We ran HSE06 on Pt(SO4)2 (P-3) and found that its mean hole mass within the layers in HSE06 is 4.48 mₑ.

We ran HSE06 on O1 S1 Si1 (C222₁) and found that its mean hole mass within the layers in HSE06 is 2.14 mₑ.